Calculated properties

compound	symmetry	case	method	electron effective mass [m₀]
ZrSi₂O₆	No. 21	-	DFT-PBE	0.65
HfGeSi₂O₈	No. 71	-	RPBE	0.32
Cu₂PbO₂	No. 15	-2.25% biaxial strain in the (010) plane	DFT-PBE	0.43
GaAl₃N₄	No. 156	-	mBJ	0.32